First-principles data

* lone Au ad-atom directly on InAs(110), with no layer in between: transition-state theory on rev-vdW-DF2 with r²SCAN+rVV10's prefactor (remark: the same calculation in r2SCAN+rVV10 missed its lab check on barriers; the adatom is metastable, as it's lower once it enters or rearranges the surface; the saddle lies beneath the surface; the prefactor is assumed, and may be tenfold off) single-path hopping rate in the second most favorable direction at 25 °C 0.27 s⁻¹, single-path hopping rate in the second most favorable direction at 100 °C 93 s⁻¹, single-path hopping rate in the second most favorable direction at 250 °C 73000 s⁻¹, single-path hopping rate in the second most favorable direction at 400 °C 2.9e+06 s⁻¹
* the reaction Ir(MeCp)(chd)* → Ir(MeCp)* + chd* on Ir(111) precovered with 1.2 (MeCp) per nm², 1.61 nm² cell, chd: 1,3-cyclohexadiene: harmonic transition-state theory on optB88-vdW//rev-vdW-DF2 (remark: the same calculation in rev-vdW-DF2 missed its lab check on clean surfaces' barriers; the path may rise further; only an estimate, as no saddle converged; may be too fast, as any rise to the separated fragments isn't counted) log10 of the rate constant of the forward reaction in s⁻¹ at 200 °C 1.6, log10 of the rate constant of the forward reaction in s⁻¹ at 300 °C 3.5, log10 of the rate constant of the forward reaction in s⁻¹ at 400 °C 4.8
* the aqueous cleavage of the Si-Si bond of Si(SiH3)F2-SiH3 (a cluster model of silicon) by HF2⁻, 2 further explicit waters, etchant at 1 mol/L, associative path: r²SCAN-D4/SMD//B3LYP-D4 (remark: this method missed its lab check) G(reactant complex) − G(separated reactants) at 25 °C 19.7 kJ mol⁻¹, ΔG for forming the first intermediate, an adduct, from the separate reactants at 25 °C -1.8 kJ mol⁻¹, free energy of the Si–Si cleavage transition state TS2 at 25 °C relative to the reactants at infinite separation 55.8 kJ mol⁻¹, ΔG(separated reactants → Int2) at 25 °C, with the bond cleaved and a new substituent on the central atom 51.0 kJ mol⁻¹, free energy of the product complex with respect to the isolated reactants at 25 °C -132.6 kJ mol⁻¹
* a-Si2N2O, reaction Si-N + CH3OH → Si-OCH3 + H-N of one molecule with one Si-N bond, for a single 1.72 Å bond selected for its low transition-state energy, attacked Si coordinated by 1 O and 3 N, leaving N by 3 Si at 87° and 122° to that bond: rev-vdW-DF2 on r²SCAN+rVV10 geometries (remark: the same calculation in r2SCAN+rVV10 missed its lab check on reaction energies; a learned potential made the glass; the attacked bond doesn't fully break) energy change on reaction, starting from the free gas and the gas-free glass (negative when favoured) 0.28 eV
* ordered Hf0.5Zr0.5O2 [Pc], defect pair of a Si-on-Hf substitution and a W-on-Hf substitution, polar orthorhombic phase, Hf and Zr in alternate (001) planes, charge -1, spin 3/2, about C1 symmetry, nucleus: O with 2 Zr at 2.00 to 2.14 Å and 1 W at 2.06 Å, 2.06 Å from the atom with the most spin: PBEsol on HSE06 geometries (remark: the sign means little, as η is near 1) nuclear quadrupole coupling constant of ¹⁷O 2.06 MHz
* amorphous In-Ga-Zn oxide (In:Ga:Zn = 3:1:1), H atom (neighbours Zn at 1.66 Å (which has 4 O), In at 2.15 Å (5 O), In at 2.36 Å (5 O); nearest O at 2.42 and 2.47 Å) at an O vacancy with one H 2.9 Å away (charge 0; as H on metal; the missing O was bonded to 2 In, 1 Ga and 1 Zn; the metals nearest to the vacant site are Ga at 1.6 Å, In at 2.2 Å, In at 2.3 Å, Zn at 2.4 Å and Ga at 3.2 Å): HSE06 on r²SCAN geometries (remark: a learned potential made the glass; the structure isn't a minimum in HSE06; it may ionize in a larger cell; this form is never the stable one in HSE06) s-projected atomic spin population (PAW sphere) 0.012 electrons
* amorphous In-Ga-Zn oxide (In:Ga:Zn = 2:3:1), O atom (bonded to 2 Ga and 1 Zn; 3.09 Å from the defect) at an O vacancy (charge +2; the missing O was bonded to 1 In and 2 Ga; nearest metals Ga at 2.0 Å, In at 2.0 Å, Ga at 3.0 Å, Ga at 3.1 Å and Ga at 3.5 Å): DFT-r2SCAN (remark: such values missed their lab check; a learned potential made the glass) NQCC C_Q for ¹⁷O 5.39 MHz, electric-field-gradient (EFG) asymmetry η 0.30
* amorphous ZrSiO4 with one added Co atom, q = -1, E_F = E_g/2 above the VBM, average of the lowest-energy sites of all cells: DD-PBE0 on r²SCAN geometries (remark: not checked against measurements; a learned potential made the glass; an electronic state is unsure; this method may prefer other sites) solution energy relative to a free Co atom 1.14 eV
* zirconium(IV) silicate (ZrSiO4) [I4_1/amd], defect pair of an Al-on-Si substitution and an Al-on-Si substitution, charge -1, spin 1/2, about Cs symmetry, nucleus: Al with 4 O at 1.73 Å, part of the defect, 3.3 Å from the atom with the most spin: r²SCAN on HSE06 geometries (remark: this charge is never the stable one) aluminum-27 nuclear quadrupole coupling eQV_zz/h -9.26 MHz, net spin within the atom's Voronoi cell -0.002 electrons
* amorphous In-Ga-Zn oxide (In:Ga:Zn = 1:3:6), Ga atom (with a share of the trapped electrons; neighbours O at 1.84, 1.87 and 1.90 Å; nearest metal In at 2.63 Å; 1.93 Å from the defect) at an O vacancy (charge 0; the missing O was bonded to 1 In, 1 Ga and 2 Zn; nearest metals In at 1.6 Å, Ga at 1.9 Å, Zn at 2.1 Å, Zn at 2.1 Å and Zn at 3.5 Å): HSE06 on r²SCAN geometries (remark: such values missed their lab check; a learned potential made the glass) ⁷¹Ga C_Q 15.2 MHz, electric-field-gradient (EFG) asymmetry η 0.65
* amorphous oxide with a metal composition of In:Ga:Zn = 2:1:2, H atom (neighbours Zn at 1.54 Å (which has 3 O); nearest O at 2.96 and 2.96 Å) at an O vacancy with one H 2.2 Å away (charge -1; as H on metal; the missing O was bonded to 1 In and 3 Zn; the metals nearest to the vacant site are Zn at 1.5 Å, In at 1.9 Å, Zn at 2.4 Å, Zn at 2.5 Å and Zn at 3.7 Å): HSE06 on r²SCAN geometries (remark: such values missed their lab check, which had only other elements; a learned potential made the glass; metals trap two of the electrons, and in HSE06 such forms are almost never as stable as charge +1) ²H quadrupolar coupling constant (C_Q) 0.071 MHz, electric-field-gradient (EFG) asymmetry η 0.01
* fluorinated α-Al2O3(0001) with 15.3 F/nm², reaction Al* + 3 F* + 2 NH3(g) → Al vacancy + AlF(NH2)2(g) + 2 HF(g) at a top Al atom (originally bonded to 3 O and 3 F), lateral cell area of 1.37 nm²: ωB97M-V//r²SCAN+rVV10 (remark: r2SCAN+rVV10 missed its lab check on which materials etch) overall reaction energy per atom removed 6.48 eV